crystal & space group & case & method & remark & result \\
\hline
ferroelectric orthorhombic HfO$_{2}$ & - & $\mathrm{V_{Hf}}$ defect, spin state with total moment 1 μB for defect charge -1 and 0 μB for defect charge -2 & HISS & such barriers missed their lab check, and real ones can be far lower & height of the crossing point above the initial-state minimum in the configuration coordinate diagram, electron capture at q = -1 1.40 eV; Marcus activation energy for electron capture by the defect in charge state -1 1.23 eV; Marcus barrier height for hole trapping at the defect with charge -2 0.08 eV \\
GaN & - & $\mathrm{Re_{Ga}}$ defect, spin state with total moment 0 μB for defect charge +4 and 1 μB for defect charge +3 & HISS & an unsure charge correction; such barriers missed their lab check, and real ones can be far lower & ΔE$_{b}$ for hole capture, q = +3 (classical, from potential energy curves along the configuration coordinate) 0.04 eV; Marcus barrier height for hole trapping at the defect with charge +3 0.04 eV \\
4H-SiC & - & $\mathrm{Si_{i}}$ defect, spin state with total moment 1 μB for defect charge +3 and 0 μB for defect charge +2 & HSE & one charge is never the lowest (negative U); such barriers missed their lab check, and real ones can be far lower & ΔE$_{b}$ for hole capture, q = +2 (classical, from potential energy curves along the configuration coordinate) 0.16 eV; Marcus barrier height for hole trapping at the defect with charge +2 0.19 eV \\
diamond cubic Si & Fd-3m & interstitial Au, net spin 0 μB at charge +1 and 1 μB at charge 0 & HSE & one charge is never the lowest (negative U); one vibration describes it poorly; from an extrapolated curve; such barriers missed their lab check, and real ones can be far lower & height of the crossing point above the initial-state minimum in the configuration coordinate diagram, electron capture at q = +1 0.00 eV; Marcus activation energy for electron capture by the defect in charge state +1 0.00 eV \\
beta-Si3N4 & P63/m & O on N's site, on the N site with 3 Si neighbours at a mean 1.74 Å, net spin 1 μB at charge -2 and 0 μB at charge -3, in a metastable form at charge -2 & HSE & it has rearranged away from the named sites; one charge is never the lowest (negative U); from an extrapolated curve; such barriers missed their lab check, and real ones can be far lower & ΔE$_{b}$ for hole capture, q = -3 (classical, from potential energy curves along the configuration coordinate) 2.35 eV \\
alpha-quartz SiO$_{2}$ & P3$_{2}$21, no. 154 & $\mathrm{K_{i}}$ defect, spin state with total moment 0 μB for defect charge +1 and 1 μB for defect charge 0 & r²SCAN & one charge is never the lowest (negative U); one vibration describes it poorly; from an extrapolated curve; such barriers missed their lab check, and real ones can be far lower & height of the crossing point above the initial-state minimum in the configuration coordinate diagram, electron capture at q = +1 0.91 eV; Marcus activation energy for electron capture by the defect in charge state +1 0.80 eV; Marcus barrier height for hole trapping at the defect with charge 0 0.72 eV \\